First-principles data

| compound | symmetry | case | functional | phonon thermal conductivity κ<sub>ph</sub> in the direction where it is highest, from the Boltzmann equation with r2SCAN at 300 K [W m-1 K-1] | isotopically pure average lattice thermal conductivity at 300 K (r2SCAN, BTE) [W m-1 K-1] | four-phonon scattering fraction for heat-carrying modes at 300 K from the Boltzmann transport equation with r2SCAN [%] | phonon mean free path at 50% cumulative lattice thermal conductivity at 300 K (BTE, r2SCAN) [nm] | lattice thermal conductivity along the a axis at 300 K from the Boltzmann transport equation with r2SCAN [W m-1 K-1] | r2SCAN lattice thermal conductivity κ<sub>L</sub> in the b direction at 300 K from the phonon Boltzmann equation [W m-1 K-1] |
|---|---|---|---|---|---|---|---|---|---|
| ordered MgTe<sub>0.75</sub>Se<sub>0.25</sub> | No. 31 | temperature: 300 | DFT-r2SCAN | 9.90 | 9.09 | 15.1 | 128.3 | 8.25 | 7.97 |